PET-OMat-S (machine-learned potential) predicts that monoclinic YBi2S4Cl (space group C2/m) (at p = 1 GPa) has a volume of 24.4 Å³/atom.